Simulation summary

Crystal, Symmetry, Case, Theory, Remark, Raman shift of the strongest line from 150 to 450 cm⁻¹ calculated with HSE06 [cm^-1]
AlGaSb₂, P-4m2, window: 150 450, hybrid DFT (HSE06), with a line 66% as strong at 314 cm⁻¹, 210